Relaxed structures from a DFT study of the aqueous cleavage of the Si-O bond of Si(OSiH3)(CH3)2-OSiH3 (a cluster model of a low-k organosilicate) by OH⁻ with N(CH3)4⁺; 3 further explicit waters, its parts already together

They can include metastable forms and fragments. Learned potentials proposed many of the starting structures.

The reactants' complex (6 C, 31 H, 1 N, 6 O and 3 Si atoms, singlet), relaxed in B3LYP-D4 in a continuum of water:
47
pbc="F F F"
C 1.433 -0.587 -4.011
Si 0.992 -0.894 -2.238
C 1.547 -2.526 -1.581
O 1.655 0.303 -1.296
Si 2.123 1.883 -1.406
O -0.657 -0.787 -2.066
Si -1.95 -0.088 -2.822
O 0.229 -2.333 2.027
C -1.176 1.112 0.639
N -1.188 1.876 1.928
C -2.349 2.822 1.94
C -1.311 0.915 3.073
C 0.09 2.649 2.061
O 2.132 -0.607 1.492
O 1.39 -4.637 1.662
O -1.654 -2.426 0.203
H 2.526 -0.623 -4.151
H 1.078 0.401 -4.349
H 0.979 -1.353 -4.661
H 1.094 -3.344 -2.163
H 2.642 -2.613 -1.654
H 1.259 -2.651 -0.527
H 3.077 2.052 -2.53
H 2.777 2.245 -0.13
H 0.944 2.752 -1.631
H -3.154 -0.391 -2.018
H -2.101 -0.643 -4.188
H -1.757 1.38 -2.907
H -0.131 -2.216 2.918
H -0.324 0.426 0.649
H -1.083 1.827 -0.186
H -2.113 0.551 0.559
H -2.242 3.514 1.096
H -3.273 2.241 1.843
H -2.341 3.372 2.889
H -1.32 1.488 4.008
H -2.247 0.356 2.957
H -0.455 0.233 3.047
H 0.926 1.941 2.043
H 0.069 3.196 3.011
H 0.163 3.346 1.218
H 1.952 -0.319 0.582
H 1.385 -1.256 1.712
H 1.685 -4.594 0.741
H 0.932 -3.741 1.825
H -0.94 -2.372 0.92
H -1.315 -1.88 -0.526

The products' complex (6 C, 31 H, 1 N, 6 O and 3 Si atoms, singlet), relaxed in B3LYP-D4 in a continuum of water:
47
pbc="F F F"
C 1.563 3.011 -0.054
Si 1.946 1.207 -0.248
C 3.698 0.88 -0.777
O 1.7 0.456 1.209
Si 2.257 -0.386 2.493
O 0.606 -1.939 -1.638
Si 1.225 -3.025 -0.62
O 0.87 0.586 -1.324
C -2.407 1.275 0.27
N -2.25 0.424 1.494
C -1.553 -0.852 1.126
C -3.599 0.111 2.065
C -1.436 1.165 2.513
O 1.368 -1.592 -4.172
O -1.895 -1.706 -2.441
O -1.196 0.943 -3.14
H 2.243 3.479 0.676
H 1.673 3.541 -1.014
H 0.529 3.152 0.3
H 4.415 1.265 -0.034
H 3.874 -0.202 -0.895
H 3.91 1.368 -1.743
H 3.644 -0.86 2.259
H 1.375 -1.551 2.742
H 2.245 0.486 3.695
H 1.653 -4.28 -1.312
H 0.257 -3.439 0.442
H 2.433 -2.508 0.096
H 0.795 -0.429 -1.418
H -3.006 0.722 -0.463
H -2.911 2.205 0.555
H -1.412 1.484 -0.137
H -2.161 -1.377 0.382
H -0.574 -0.601 0.71
H -1.44 -1.46 2.031
H -3.463 -0.509 2.959
H -4.095 1.054 2.325
H -4.18 -0.431 1.309
H -0.458 1.392 2.075
H -1.319 0.525 3.396
H -1.965 2.088 2.776
H 0.877 -0.797 -4.426
H 1.106 -1.747 -3.221
H -1.995 -2.289 -3.207
H -0.956 -1.864 -2.115
H -0.441 0.986 -2.513
H -1.548 0.039 -2.984

An intermediate (6 C, 31 H, 1 N, 6 O and 3 Si atoms, singlet), relaxed in B3LYP-D4 in a continuum of water:
47
pbc="F F F"
C -1.28 -0.03 -3.405
Si -0.427 -0.617 -1.827
C 1.38 -1.149 -1.886
O -1.024 -2.345 -1.986
Si -2.502 -2.949 -2.305
O 0.058 1.177 -1.44
Si 1.316 2.131 -1.81
O 0.359 -4.172 -0.543
C 0.501 2.487 1.93
N 0.863 1.293 2.76
C -0.388 0.641 3.268
C 1.706 1.728 3.92
C 1.632 0.315 1.923
O -1.261 -0.567 -0.33
O -0.769 -2.568 1.507
O -2.167 2.679 -0.957
H -2.211 0.503 -3.144
H -0.644 0.69 -3.943
H -1.54 -0.843 -4.099
H 1.962 -0.501 -2.562
H 1.512 -2.185 -2.228
H 1.834 -1.058 -0.886
H -2.747 -4.155 -1.468
H -2.63 -3.366 -3.731
H -3.592 -1.973 -2.032
H 1.689 2.057 -3.253
H 0.965 3.547 -1.512
H 2.541 1.807 -1.028
H -0.082 -3.5 -1.128
H -0.109 2.151 1.085
H -0.064 3.188 2.555
H 1.425 2.954 1.571
H -0.994 0.333 2.409
H -0.106 -0.232 3.868
H -0.934 1.368 3.881
H 2.615 2.201 3.531
H 1.961 0.844 4.517
H 1.13 2.442 4.521
H 2.539 0.809 1.557
H 1.003 0.005 1.083
H 1.889 -0.549 2.546
H -1.14 0.289 0.103
H 1.307 -4.009 -0.65
H -0.968 -1.834 0.879
H -0.328 -3.228 0.934
H -1.368 2.125 -1.149
H -2.911 2.066 -1.046
